DFT (r2SCAN) gives AlN (wurtzite), B content 4.17% of cation sites ((0001) epitaxial film, biaxial strain of 0%, alloy modelled by one Al₄₆B₂N₄₈ SQS, spatially uniform P reversal passing through hexagonal BN-like layers) (remark: not checked against measurements) an energy barrier to polarisation reversal, ΔEb of 428.8 meV per formula unit and an energy difference between the reversed and initial states at fixed dopant positions of 0.0 meV per formula unit.
r2SCAN-D4/SMD//B3LYP-D4 predicts that the reaction producing SnCl(OH)₃ plus Zn(OH)₂(H₂O)₂ from Zn(OH)(OSn(OH)₃)(H₂O)₂ and HCl in aqueous medium (1 M undissociated species in pure water, implicit solvent only) (remark: checked against only a few measurements) has a reaction free energy at 25 °C of -51.2 kJ mol⁻¹.
RPBE//r2SCAN+rVV10 predicts that the reaction aniline → NHPh* + H* (dissociative adsorption) on clean (111) surface of Cu (in-plane supercell area 0.88 nm²) (remark: not checked against measurements) has a pre-reaction adsorption energy, negative when bound of 0.53 eV, an energy change on going from the separated reactants to the product of 1.63 eV and a reaction energy ΔE, separated reactants → product, at the most favorable site found of 1.31 eV.
r2SCAN+rVV10 predicts that the reaction AlHMe2 → C2H6Al* + H* (by C-H scission, with the H going to the surface's N; AlHMe2 = hydridodimethylaluminium) on bare TiN(100) (1.16 nm² cell) has a length of the new H-N bond in the product of 1.04 Å.
r2SCAN-D4//PBE0-D3(BJ) predicts that the gas-phase reaction GeMe3(NiPr2) → GeMe3 + NiPr2 (remark: not checked against measurements) has an enthalpy of bond dissociation at 298 K of 270.9 kJ mol⁻¹.
transition-state theory on r2SCAN+rVV10 (no better than guessing on published processes) gives the initial uptake of HfI4 after the inhibitor acetylacetone (enol) (100 Pa; a layer with a one-molecule gap in each cell wherever it stays) on bare W(110) versus amorphous SiO2 with 4.1 OH per nm² (precursor at 10 Pa) (remark: this method missed its lab check on sticking probabilities; first steps on ideal surfaces, not a film's selectivity; one patch of a glass that a learned potential made; the reference surface relaxed to a lower form; the slab has a lower form; this approach missed its lab check on selectivity; uptake on W(110) may be too high) a log10 of the relative uptake rate on W(110) versus SiO₂ at 150 °C of 0.0, a log10 of the relative uptake rate on W(110) versus SiO₂ at 250 °C of 0.0 and a log10 of the relative uptake rate on W(110) versus SiO₂ at 350 °C of 0.0.
rev-vdW-DF2 gives Mo((CH3)3CN)2(N(CH3)2)2 adsorbed on Mo(110) (remark: this method missed its lab check on binding energies) a harmonic Gibbs free energy of adsorption at 10 Pa and 200 °C of -2.83 eV, a harmonic Gibbs free energy of adsorption at 10 Pa and 300 °C of -2.43 eV and a harmonic Gibbs free energy of adsorption at 10 Pa and 400 °C of -2.03 eV.
r2SCAN+rVV10 predicts that the reaction Si-O + HF → Si-F + H-O of one molecule with one Si-O bond in densified amorphous SiO₂ network (single typical site: bond length 1.62 Å, Si under attack with 4 O neighbors, departing O with 2 Si neighbors and a bond angle of 139°) (remark: barely checked against measurements; the glass is a bond-switching model; probably about 0.2 eV too low, to judge by coupled cluster on molecules; the attacked bond doesn't fully break) has a TS energy (relative to the isolated molecule and bare glass) of 1.03 eV and an E_act with respect to the molecule's most favorable state next to the bond of 1.11 eV.